Computed values

orthorhombic iron tetraboride / r2SCAN / CIE L* 67 / CIELAB red-green coordinate a* -4 / colour coordinate b* -8 / metric chroma C*_ab 9
Sr₃Mn₂IrO₉ in P-3m1 / r2SCAN+U / EFG V_zz (Mn) -0.16 ×10²¹ V/m² / electric field gradient asymmetry η at the manganese nucleus 0.00 / Mn quadrupolar coupling magnitude 1.30 MHz / max. NQR freq. (Mn) 0.390 MHz
Zr₂Cu₂In in Cmmm / r2SCAN / Zr 4d projected DOS at the Fermi level (states/eV per Zr atom) 0.86 / Cu 3d projected DOS at the Fermi level (states/eV per Cu atom) 0.097 / In 5s projected DOS at the Fermi level (states/eV per In atom) 0.040 / In 5p projected DOS at the Fermi level (states/eV per In atom) 0.34
Ba₅MgZn₄ in P4/mmm / r2SCAN / C_abs/V of a small sphere in water (400–700 nm) 36 μm²/μm³ / C_abs/V of a small sphere in water (700–1350 nm) 8.7 μm²/μm³
Li₂LaIrH₈ in P-3 / r2SCAN / cohesive energy per atom with spin-orbit coupling (SOC) 3.25 eV per atom
Li₂HfZrO₂N₂ in P4/mmm / r2SCAN / average Bader charge of Li 0.89 e / average Bader charge of Hf 2.47 e / average Bader charge of Zr 2.43 e / average Bader charge of O -1.47 e / average Bader charge of N -1.88 e
NbPd₂Al₃ in P4/mmm / r2SCAN / spectral width of the hyperbolic regime 0.00 eV / average interband ε₂ between 800 and 2500 nm 33
Ga₂AsSe₄ in P4/nnc / r2SCAN+rVV10 / shortest Ga–Se bond length 2.41 angstrom / distance between nearest arsenic atoms 2.70 angstrom
SrMnF6 in P-31c / r2SCAN+U / average Bader volume per Sr atom 17.8 Å3 / average Bader volume per Mn atom 6.1 Å3 / average Bader volume per F atom 15.2 Å3
La₄Ga₆O₁₅ in Ima2 / r2SCAN / hole effective mass along the a axis 7.4 m_e / hole mass along the b-axis 16 m_e / hole eff. mass (c direction) 26 m_e
NbFeAl₂ in P4/mmm / r2SCAN / EFG V_zz (Al) -0.74 ×10²¹ V/m² / electric field gradient asymmetry η at the aluminum nucleus 0.00 / Al quadrupolar coupling magnitude 2.62 MHz / max. NQR freq. (Al) 0.787 MHz
potassium silver carbonate in Ibca / r2SCAN shifted to the HSE06 gap / refractive index along the a axis at 589 nm 1.82 / refractive index n_b at 589 nm 1.85 / c-axis refractive index at 589 nm 1.89
KMnCl3 in Pnma / HSE06 / largest magnitude of the magnetisation integrated over one Mn-centred atomic sphere 4.49 μB [expt.: ordered moment = 3.78 μB (β, for Mn, spiral magnetic structure)]
CH₅N₅O₆PbS in P-1 / r2SCAN+rVV10 / occupation n_2p per N atom 3.0 / nitrogen 2p band centre (filled states only, valence band top at zero) -6.63 eV / occupation n_1s per H atom 0.5 / hydrogen 1s band centre (filled states only, valence band top at zero) -7.89 eV / occupation n_3p per S atom 4.3 / sulfur 3p band centre (filled states only, valence band top at zero) -1.45 eV
ThRh₂Cd in P4/mmm / r2SCAN / cell volume per atom 19.0 Å³ per atom
C₁₅H₁₁AgCl₃N₅O₃ in P-1 / r2SCAN+rVV10 / average Bader charge of Ag 0.66 e / average Bader charge of C 0.16 e / average Bader charge of O -0.58 e / average Bader charge of N -0.40 e / average Bader charge of H 0.12 e / average Bader charge of Cl -0.19 e
CrFeB in Fmmm / r2SCAN / cell volume per atom 9.2 Å³ per atom
Ca₂Ir₃Sn in R-3m / r2SCAN / ε_2^inter(0.5 eV) 85 / ε_2^inter(0.75 eV) 76 / ε_2^inter(1 eV) 45 / ε_2^inter(1.25 eV) 50 / ε_2^inter(1.5 eV) 34 / ε_2^inter(2 eV) 18
MgAu₂Ga₂ in P6₃/mmc / r2SCAN / cell volume per atom 19.6 Å³ per atom
VGa3 in I4/mmm / r2SCAN (remark: metallic, and in good metals electrons carry most of the heat) / Pugh's ratio B/G 1.42 / longitudinal acoustic velocity 5.80 km/s / shear wave velocity 3.50 km/s / mean sound velocity v_m 3.87 km/s / Debye temperature 473 K / κ_L,min 1.2 W m-1 K-1
KNa₂AcBr₆ in R3 / r2SCAN+rVV10 / formation energy from the elements -2.01 eV per atom
barite-type barium tetrafluoroberyllate / r2SCAN / shear elastic modulus 19.0 GPa / Young's modulus E 51.5 GPa / lateral contraction ratio ν 0.36 / mass per unit volume 4.49 g/cm^3 / bulk modulus under hydrostatic loading 60.1 GPa / universal elastic anisotropy (A_U) 3.3
AgVF6 in R-3m / r2SCAN / average Bader charge of Ag 0.93 e / average Bader charge of V 2.62 e / average Bader charge of F -0.59 e
Ga2UBr8 in C2/m / r2SCAN+rVV10 / net magnetization 0.18 μB per atom
CsKPdH₄ in I-4m2 / r2SCAN / energy spacing of the two uppermost valence bands 0.41 eV
SrPtZn₂ in R3m / r2SCAN / C_abs/V of a small sphere in water (400–700 nm) 32 μm²/μm³ / C_abs/V of a small sphere in water (700–1350 nm) 5.9 μm²/μm³
KCrCl2F in P4/mmm / r2SCAN+U / Fermi-level density of states 0.043 per eV per atom
Ba₆Sc₂W₃O₁₈ in R-3m / HSE06 / computed direct band gap 4.13 eV / computed band gap including spin-orbit coupling 4.04 eV / computed spin-orbit-corrected direct band-gap energy 4.04 eV
Li(NH₃)B₃H₈ in Cc / r2SCAN+rVV10 shifted to the HSE06 gap / refractive index (589 nm, 5° from c) 1.57 / refractive index n_b at 589 nm 1.58 / refractive index (589 nm, nearly ⊥ bc plane) 1.61
Mo₁₂CoSi₃ in Pmmm / r2SCAN / computed bandgap energy 0.00 eV
K₃SiF₇ in P4/mbm / r2SCAN + SOC / E_g (r2SCAN+SOC) 7.14 eV
YNi₁₂B₆ in R-3m / r2SCAN (remark: metallic, and in good metals electrons carry most of the heat) / electronic thermal conductivity κ_e at room temperature estimated using the Wiedemann-Franz law 30 W m-1 K-1 / Pugh's ratio B/G 2.02 / longitudinal acoustic velocity 6.83 km/s / shear wave velocity 3.73 km/s / mean sound velocity v_m 4.16 km/s / Debye temperature 578 K / κ_L,min 1.7 W m-1 K-1